Calculated properties

compound	symmetry	system	theory	result
KAgI2	P-3m1	-	SCAN	ΔEf -1.03 eV atom⁻¹
NbInBa₂O₆	P4/mmm, #123	under biaxial strain of +1% in the (001) plane	DFT-PBE	unit-cell edge length a 4.211 Å; unit-cell parameter c 8.462 Å; volumetric mass density 6.400 g/cm^3; average nearest-neighbour interatomic distance 2.209 Å; distance from indium to the closest atom in its first coordination shell 2.106 Å; maximum first-shell In–neighbour separation r_max 2.298 Å